[HSE06 ΔSCF on r²SCAN+rVV10 geometries] fluorine-terminated m-HfO₂(001) with a bridging F density of 7.6 nm⁻², F atom (bonded to Mo; F-Mo 1.83 Å) of intact adsorbed MoF6, coverage 0.95 × 10¹⁴ cm⁻² (remark: not checked against measurements; one of several forms of this termination; the surface is metastable, as it has a lower form; partly dissociated, with a bond stretched by over 18%; at best metastable, as a reacted form is lower; less sure, as electrons probably drifted into a level that the hole pulls down): F 1s core-level shift (CLS) from the line of F bound to Mo in gas-phase MoF₆ = -2.04 eV
[rev-vdW-DF2//r²SCAN+rVV10] initially unpassivated niobium (110) surface with bromine adsorbed to an areal density of 6.5 atoms/nm², reaction HBr(g) → Br(surface) + 1/2 H2(g), A = 0.92 nm² per surface cell (remark: r2SCAN+rVV10 missed its lab check): mean reaction energy between zero coverage and this coverage = -2.62 eV
[ωB97M-V/SMD//B3LYP-D4] aqueous Al-O scission with OH⁻ as the etching species (AlF₂(H₂O)-OAl(OH)₂(H₂O) cluster for Al₂O₃), microsolvated by 3 additional H2O, c(etchant) = 1 mol/L, bond hydrolysis (remark: this method missed its lab check; the change with temperature is unreliable; the metal has fewer neighbors than in many solids, so may react far more easily than its film; the metal may hold too few waters; ωB97M-V's barriers on metals are below measured ones; forms with a further bridge, which can be much lower, were left out): ΔG‡ at 80 °C (maximum rise in G from the reactants or any prior minimum) = 23.0 kJ/mol, log10(k_Eyring/s⁻¹) per bond at 80 °C with 1 mol/L etchant = 9.5
[HSE06 on r²SCAN geometries] 4H-SiC (P63mc) with a substitutional Pb concentration of 1.3×10²¹/cm³ (2.78% of C lattice sites), neutral dopant in a periodic supercell, hexagonal site with 4 Si neighbors, undoped r2SCAN lattice parameters, 3m site symmetry, without SOC (remark: not checked against measurements; another form is close in energy, and other methods may prefer it): host-core-aligned shift of the valence band maximum (VBM) with doping = -0.219 eV, band-unfolding weight of the VBM state = 79 %, atom-projected weight of Pb at the valence band edge E_V = 1.1 %, host-core-aligned shift of the conduction band minimum (CBM) with doping = -0.065 eV, conduction-band-edge spectral weight after doping = 90 %, Pb contribution to the conduction band minimum = 5.4 %
[r²SCAN+rVV10//rev-vdW-DF2] the reaction Hf(N(CH3)2)4(NH)* + H* → Hf(N(CH3)2)3(NH)* + HN(CH3)2* on Hf/N-terminated HfN(100) (remark: the same calculation in rev-vdW-DF2 missed its lab check; a much lower path may exist): activation barrier with respect to the separately adsorbed reactants = 2.23 eV
[rev-vdW-DF2] bare CoSi2(111), ending in a Si-Co-Si trilayer, ordered monolayer of the phosphonic acid C18H39O3P (R-PO(OH)2 → RPO3H* + ½ H2, R = octadecyl), 4.1 molecules per nm², 2 per cell (remark: a proton has passed between the heads, so the equation gives their average form; includes a rearrangement of the surface): number of gauche defects in the tails = 0 per cell, average number of molecule–surface bonds = 2 per molecule, average length of the bonds between the molecule's oxygen and surface silicon = 1.86 Å
[hybrid DFT (HSE06)] diamond cubic Si (Fd-3m), Ti interstitial, charge 0, spin 1, about C3v symmetry, nucleus: Si with 4 Si at 2.33 to 2.41 Å and 1 Ti at 2.47 Å, 2.47 Å from the atom with the most spin, mean of 3 alike (remark: the ground state is unsure; rough, as it's sensitive to the k-mesh; the isotropic part lacks core polarization): isotropic hyperfine constant a(²⁹Si) = 13.4 MHz, ²⁹Si dipolar hyperfine coupling T (A∥ = a_iso + 2T) = -1.31 MHz
[hybrid DFT (HSE06)] diamond-cubic Ge (Fd-3m), N on Ge's site next to interstitial O, at the measured lattice, charge 0, spin 1/2, about C1 symmetry, nucleus: Ge with 4 Ge at 2.45 Å, 6.17 Å from the atom with the most spin (remark: the isotropic part lacks core polarization): isotropic component of the germanium-73 hyperfine tensor = -10.2 MHz, ⁷³Ge anisotropic hf coupling A_aniso (A∥ = A_iso + 2A_aniso) = -1.04 MHz
[DFT (r2SCAN)] carbon dangling bond (three silicon neighbors) with added oxygen near the interface between SiO₂ and the polar faces of 4H-SiC, distance from interface 2 0.9 Å, within 4H-SiC, (000-1) C-face in contact with SiO₂ (remark: one site in one model; the site was built around H, so may be tight; a lower structure may be missing; not checked against measurements): passivation energy E_pass vs. O₂ molecules at E_F = E_v + E_g/2 of 4H-SiC (exothermic if negative) = -1.15 eV, passivation reaction energy (negative if exothermic) from H2O, releasing H2 (Fermi level at mid-gap of 4H-SiC) = 1.34 eV
[PBE0-D3(BJ)/SMD//B3LYP-D4 with 12 explicit outer waters] [Sn(NH₃)(H₂O)₄]²⁺ + NH₃ = [Sn(NH₃)₂(H₂O)₂]²⁺ + 2 H₂O (aqueous) (remark: the same calculation in ωB97M-V/SMD missed its lab check; the method's mean absolute error on like measurements is 3.3 log units): base-10 logarithm of the binding constant K at 25 °C = 3.5
[r²SCAN on HSE06 geometries] cassiterite (SnO₂), Hg on the Sn site, charge +1, spin 1/2, about C2h symmetry, nucleus: Sn with 6 O at 2.03 to 2.09 Å, 2.03 Å from the atom with the most spin, mean of 2 alike (remark: the isotropic part lacks core polarization): ¹¹⁹Sn isotropic hyperfine parameter = 172 MHz, A_dip(¹¹⁹Sn) (A∥ = A_iso + 2A_dip) = -2.22 MHz
[ωB97M-V/SMD//B3LYP-D4] second transition state in the aqueous cleavage of the Ge-O bond of GeF3-OSiH3 (a cluster model of SiGe's oxide) by HF, 3 further explicit waters, etchant at 1 mol/L, associative path; at this point: Ge-O forms and H transfer: Wiberg bond index (WBI) for the Ge-O bond to the departing group = 0.68, intrinsic atomic orbital (IAO) charge on the Ge center = 1.91 e, IAO atomic charge on the departing O atom = -0.96 e, bond order (Wiberg) of the nascent Ge–O bond = 0.03
[ωB97X-D3(BJ)] the gas-phase oxidative addition Rh(MeCp) + PH3 → RhH(MeCp)(PH2): entropy of the transition state of step 2 in the 2-step triplet path relative to the isolated reactants at 298 K and 1 bar = -151.6 J/(mol K), zero-point energy contribution to the TS enthalpy, step 2 of 2, triplet path, relative to isolated reactants = 2.2 kJ/mol
[PW6B95-D3(BJ)//ωB97X-D3(BJ)] the gas-phase protolysis Rh(NH2)F5 + NH3 → Rh(NH2)2F4 + HF (remark: the same calculation in ωB97M-V missed its lab check on activation energies; spin-contaminated): enthalpy of activation at 298 K (doublet pathway, from separated reactants) = -20.3 kJ/mol
[PBEsol on r²SCAN geometries] monoclinic HfO₂(010) sandwiched between TiN(001) electrodes, Mg on Hf's site (3.2 Å into the monoclinic HfO2(010) from the electrode's outer plane; nearest its centre are Mg at 0.0 Å, O at 1.9 Å and O at 2.0 Å) in a stack (remark: atoms' shifts narrowly missed their lab check; one small model of the interface; the stack has a lower, rebuilt form): initial-state shift in the 4f binding energy of one hafnium atom caused by the defect centered 3.5 Å away = -0.26 eV, initial-state shift in the 4f binding energy of one hafnium atom caused by the defect centered 3.7 Å away = -0.22 eV, initial-state shift in the 2p binding energy of one titanium atom caused by the defect centered 3.7 Å away = -0.02 eV, initial-state shift in the 1s binding energy of one oxygen atom caused by the defect centered 3.7 Å away = -0.14 eV
[optB88-vdW//rev-vdW-DF2] reaction Ir(EtCp)(CO)2* → Ir(CO)2* + (EtCp)* on Ir(111) precovered with 5.6 NH per nm², lateral cell area: 1.61 nm² (remark: the same calculation in rev-vdW-DF2 missed its lab check on clean surfaces' barriers; the layer has a lower arrangement that the search missed; the barrier may be too high, as the path starts above the reactants' lowest state; the layer rearranges into a higher form than its reference, and a lower one may exist; the search may have missed a lower arrangement of the layer; no saddle, and the path may rise further): E_a,app along the proposed path (gas-phase reactant as reference) = -1.91 eV